First-principles data

r2SCAN run on CoNi3Si8 (Pmmm, #47), +2% (001) biaxial strain finished: volume = 13.1 Å³/atom
PBEsol run on ordered Sr0.5Ba0.5RuO3 (Fm-3m, #225) (remark: doubtful) finished: magnetization M = 0.32 μ_B/atom
PBEsol run on InHF2 (P4/mmm, #123), -1.6% (001) biaxial strain finished: out-of-plane strain ε⊥ for the (001) orientation = 0.405 %
PBE+U run on SrPbSn2O6 (Pmm2, #25) finished: volume = 14.1 Å³/atom
PBE run on ordered ScIn0.5Al0.5O3 (R3, #146) finished: unit-cell parameter a = 5.268 Å, c-axis lattice parameter = 14.17 Å, calculated density = 4.794 g/cm³, average nearest-neighbor distance ⟨dNN⟩ = 1.996 Å, smallest first-neighbour distance of aluminum = 1.918 Å, longest center-to-vertex distance in the Al coordination polyhedron = 2.004 Å
LDA run on cubic LAO (Pm-3m, #221), +0.75% (001) biaxial strain finished: energy difference ΔE with respect to the unstrained lattice = 1.457 meV atom⁻¹, average in-plane stress (σxx + σyy)/2 (tensile > 0) = 3.123 GPa
PBEsol run on PtPb (P63/mmc, #194) finished: DOS near EF (about ±0.2 eV) = 0.487 states/eV per atom, Fermi velocity averaged over the Fermi surface = 7.935 10⁵ m/s, direction-averaged Drude plasma frequency = 6.716 eV, free-carrier plasma energy in the ab plane = 7.314 eV, unscreened plasma frequency along c = 5.322 eV, ρ0λ averaged over transport directions = 9.914 10⁻¹⁶ Ω m²
PBE run on BiInSe3, two-dimensional (2D) nanosheet, uniaxial ΔL/L0 = +3.6% along the in-plane direction orthogonal to a shortest lattice vector finished: valence band maximum below the vacuum level = 5.87 eV
r2SCAN run on ordered Sc0.8Ga0.2N (R-3m, #166) finished: calculated density = 4.801 g/cm³, average nearest-neighbor distance ⟨dNN⟩ = 2.220 Å, unit-cell parameter a = 3.162 Å, c-axis lattice parameter = 38.29 Å, mean distance between the gallium site and the 6 closest atoms = 2.173 Å
PET-OMat-S (machine-learned potential) run on Sn5ZnSSe5 (Pm, #6) finished: polycrystalline shear modulus in the Voigt-Reuss-Hill approximation = 9.18 GPa, Young's modulus E in the Hill approximation = 23.64 GPa, νH = 0.287, polycrystalline longitudinal elastic wave velocity vl = 2.457 km s⁻¹, vt (polycrystal) = 1.342 km s⁻¹, Debye temperature derived from elastic moduli = 144.3 K
PBEsol run on AlGaAsN (I212121) finished: hole effective mass (harmonic mean over directions) = 1.674 m₀
PBE run on ordered Cd0.25Zn0.75S (P3m1, #156) finished: volume = 22.0 Å³/atom